Computed values

monoclinic LuBiO4 (space group P2/c), (001)-oriented surface, 10.8 Å thick
functional: r2SCAN meta-GGA
CBM depth below vacuum: 6.33 eV

tetragonal Hg2SnSiAs4 (space group I-4), (100)-oriented surface, 6.0 Å thick
functional: HISS
CBM depth below vacuum: 3.80 eV

trigonal Pd2TeSe6 (space group P-31m), (0001)-oriented surface, 4.8 Å thick
functional: DFT (PBEsol)
CBM depth below vacuum: 4.88 eV

trigonal Li2PtBr6 (space group P-31m), 2D slab, 1 layer thick
functional: rVV10
CBM depth below vacuum: 5.35 eV

monoclinic Ga3Al2P4Sb (space group Cm), (010)-oriented surface, 3.9 Å thick
functional: r2SCAN meta-GGA
CBM depth below vacuum: 3.64 eV

LiO (space group P-6m2), (11-20) surface, 4.7 Å film
functional: r2SCAN+D4
CBM depth below vacuum: 2.32 eV

orthorhombic In2SnO5 (space group Cmcm), (001)-oriented surface, 15.7 Å thick
functional: HSE12
CBM depth below vacuum: 4.38 eV

triclinic PtTeSe4 (space group P-1), 2D slab, thickness of 2 layers
functional: r2SCAN+D3(BJ)
CBM depth below vacuum: 4.66 eV

CdCN2 (space group I-42d), (110) surface, 13.8 Å film
functional: DFT (PBEsol)
CBM depth below vacuum: 3.85 eV

ZrSnS4 (space group Pmn21), sheet, 1 layer
functional: HLE17
CBM depth below vacuum: 7.55 eV

MoSeTe (space group Imm2), sheet, 2 layers
functional: TASK
CBM depth below vacuum: 3.66 eV

trigonal NaIrS2 (space group P-3m1), (10-10)-oriented surface, 15.7 Å thick
functional: DFT (PBEsol)
CBM depth below vacuum: 4.24 eV

tetragonal AgZnPS4 (space group I-4), (100)-oriented surface, 11.3 Å thick
functional: r2SCAN meta-GGA
CBM depth below vacuum: 3.49 eV

monoclinic AgTeI (space group C2/m), (100)-oriented surface, 10.9 Å thick
functional: DFT (PBEsol)
CBM depth below vacuum: 4.85 eV

tetragonal Be3ZnO4 (space group I-42m), (100)-oriented surface, 4.0 Å thick
functional: r2SCAN meta-GGA
remark: doubtful: the cells may differ in a second way, such as a distortion that only some of them made, so their differences needn't come from the stated change
CBM depth below vacuum: 5.58 eV

InGaSb2 (space group Pmc21), (110) surface, 7.7 Å film
functional: DFT (PBEsol)
CBM depth below vacuum: 4.00 eV

monoclinic InGa2P2Sb (space group Cm), (010)-oriented surface, 6.2 Å thick
functional: r2SCAN+D4+SOC
CBM depth below vacuum: 4.68 eV

orthorhombic KSnBr3 (space group Cmcm), (100)-oriented surface, 4.3 Å thick
functional: HISS
CBM depth below vacuum: 2.33 eV

rhombohedral MgNiO3 (space group R-3), (0001)-oriented surface, 4.5 Å thick
functional: TASK
CBM depth below vacuum: 2.22 eV

rhombohedral NaYTl2Cl6 (space group R-3), (11-20)-oriented surface, 11.3 Å thick
functional: HISS
CBM depth below vacuum: 2.79 eV

alpha-Mg2C3, (001)-oriented surface, 5.6 Å thick
functional: MS-PBEl
CBM depth below vacuum: 2.28 eV

orthorhombic Ga2Te5 (space group Cmc21), 2D slab, 1 layer thick
functional: MVS
CBM depth below vacuum: 3.85 eV

monoclinic GeO2 (space group C2/m), (001)-oriented surface, 19.6 Å thick
functional: SOGGA
CBM depth below vacuum: 5.59 eV

Rb2TeO2F4, (110) film, about 10 Å thick ({10-10} on the underlying hexagonal axes), with K for the outermost Rb
functional: r2SCAN meta-GGA
CBM depth below vacuum: 2.42 eV